Calculated properties

SrPd3Sb (space group Imma)
functional: r²SCAN
product of resistivity and electron mean free path along the least favourable axis: 29.5 ×10⁻¹⁶ Ω m²

Sr3Al2VO9 (space group P-3m1)
functional: r²SCAN
density of electronic states at ε_F: 0.22 per eV per atom